- Ni2GeSi (Pmc21), -1.5% biaxial strain in the (001) plane: WC average DOS within approximately ±0.2 eV of the Fermi level 0.281 states/eV per atom, strain energy per atom 3.041 meV/atom, average in-plane stress (tensile positive) -2.847 GPa
- SrHfSi3O9 (P-6c2): MACE-MPA-0 (machine-learned potential) second-order elastic constant C44 52.89 GPa, Poisson's ratio (Voigt–Reuss–Hill average) 0.283, longitudinal sound speed in the polycrystalline material 6.423 km s⁻¹, transverse wave speed cT in a polycrystalline solid 3.532 km s⁻¹, elastic Debye temperature θD 486.2 K